formula; case; functional; shortest O-Ru distance (adsorbate O, surface Ru) [Å]; shortest C-Ru distance (adsorbate C, surface Ru) [Å]; oxygen–carbon bond length in the adsorbate [Å]; carbon–fluorine bond length in the adsorbate [Å]
adsorbed CFO on Ru(0001) with preadsorbed O at 9.8 atoms/nm²; surface cell area 1.02 nm²; rev-vdW-DF2; 2.10; 2.12; 1.27; 1.34